Within DFT (r2SCAN), Ba9Pd6O2 (R-3) (face: (0 0 1)) is found to have a surface energy of the lowest termination of (001) of 0.33 J/m² and a work function of the lowest termination of (001) of 2.33 eV.